Calculated properties

La4TiPS2 [P2/m, monoclinic] was studied in r²SCAN, where its ΔHf equals -1.36 eV/atom.